Computed values

compound & case & theory & remark & vertical distance between the adjacent surface atomic planes of layers 1 and 2, counted from the bottom [Å] & vertical distance between the adjacent surface atomic planes of layers 2 and 3, counted from the bottom [Å] \\
\hline
3-layer stack of α-In2Se3 (fourfold side down) in AbBcA BaAcB AbBcA stacking & anion positions in capital letters, lowest atomic plane first & r²SCAN+rVV10 & rough, as the gap is nearly or fully closed & 3.100 & 3.100 \\